Computed values

Cs2Cd3N2S in P6/mmm by LDA → density 4.173 g/cm³, mean distance to the nearest neighbour 2.541 Å, lattice constant a 6.801 Å, lattice constant c 6.587 Å, mean distance from the Cd site to its 2 nearest neighbours 1.963 Å
Ru4CSi3 in R3 by PBEsol → density 8.416 g/cm³, mean distance to the nearest neighbour 2.191 Å, lattice constant a 6.714 Å, lattice constant c 7.589 Å, mean distance from the C site to its 13 nearest neighbours 2.673 Å